Computed values

## Ag2AlBS4 (space group I-4)
r2SCAN meta-GGA results
vibrational Helmholtz energy A_vib at 50 K: 49 meV/atom
vibrational Helmholtz energy A_vib at 100 K: 45 meV/atom
vibrational Helmholtz energy A_vib at 200 K: 29 meV/atom
vibrational Helmholtz energy A_vib at 298 K: 4 meV/atom
vibrational Helmholtz energy A_vib at 600 K: -112 meV/atom
vibrational Helmholtz energy A_vib at 1000 K: -324 meV/atom

## Na2PdC2 (sodium palladium carbide) (space group P-3m1)
r2SCAN meta-GGA results
vibrational Helmholtz energy A_vib at 50 K: 62 meV/atom
vibrational Helmholtz energy A_vib at 100 K: 58 meV/atom
vibrational Helmholtz energy A_vib at 200 K: 43 meV/atom
vibrational Helmholtz energy A_vib at 298 K: 18 meV/atom
vibrational Helmholtz energy A_vib at 600 K: -97 meV/atom
vibrational Helmholtz energy A_vib at 1000 K: -303 meV/atom

## Al2CO (space group R-3m)
r2SCAN meta-GGA results
vibrational Helmholtz energy A_vib at 50 K: 88 meV/atom
vibrational Helmholtz energy A_vib at 100 K: 88 meV/atom
vibrational Helmholtz energy A_vib at 200 K: 84 meV/atom
vibrational Helmholtz energy A_vib at 298 K: 74 meV/atom
vibrational Helmholtz energy A_vib at 600 K: 14 meV/atom
vibrational Helmholtz energy A_vib at 1000 K: -120 meV/atom

## KAl(CO3)2 (space group R-3)
r2SCAN meta-GGA results
vibrational Helmholtz energy A_vib at 50 K: 110 meV/atom
vibrational Helmholtz energy A_vib at 100 K: 109 meV/atom
vibrational Helmholtz energy A_vib at 200 K: 102 meV/atom
vibrational Helmholtz energy A_vib at 298 K: 90 meV/atom
vibrational Helmholtz energy A_vib at 600 K: 23 meV/atom
vibrational Helmholtz energy A_vib at 1000 K: -114 meV/atom

## ZnGeAsP (space group R3m)
r2SCAN meta-GGA results
vibrational Helmholtz energy A_vib at 50 K: 37 meV/atom
vibrational Helmholtz energy A_vib at 100 K: 34 meV/atom
vibrational Helmholtz energy A_vib at 200 K: 17 meV/atom
vibrational Helmholtz energy A_vib at 298 K: -10 meV/atom
vibrational Helmholtz energy A_vib at 600 K: -135 meV/atom
vibrational Helmholtz energy A_vib at 1000 K: -359 meV/atom

## Mn2FeGe5 (manganese iron germanide) (space group P-4n2)
r2SCAN meta-GGA results
vibrational Helmholtz energy A_vib at 50 K: 33 meV/atom
vibrational Helmholtz energy A_vib at 100 K: 30 meV/atom
vibrational Helmholtz energy A_vib at 200 K: 13 meV/atom
vibrational Helmholtz energy A_vib at 298 K: -15 meV/atom
vibrational Helmholtz energy A_vib at 600 K: -142 meV/atom
vibrational Helmholtz energy A_vib at 1000 K: -371 meV/atom

## BaNi(PO4)2 (space group P-3)
r2SCAN+U results
vibrational Helmholtz energy A_vib at 50 K: 89 meV/atom
vibrational Helmholtz energy A_vib at 100 K: 88 meV/atom
vibrational Helmholtz energy A_vib at 200 K: 80 meV/atom
vibrational Helmholtz energy A_vib at 298 K: 66 meV/atom
vibrational Helmholtz energy A_vib at 600 K: -8 meV/atom
vibrational Helmholtz energy A_vib at 1000 K: -158 meV/atom

## CaAl2Se4 (calcium aluminum selenide) (space group Cccm)
r2SCAN+rVV10 results
vibrational Helmholtz energy A_vib at 50 K: 35 meV/atom
vibrational Helmholtz energy A_vib at 100 K: 31 meV/atom
vibrational Helmholtz energy A_vib at 200 K: 12 meV/atom
vibrational Helmholtz energy A_vib at 298 K: -18 meV/atom
vibrational Helmholtz energy A_vib at 600 K: -150 meV/atom
vibrational Helmholtz energy A_vib at 1000 K: -384 meV/atom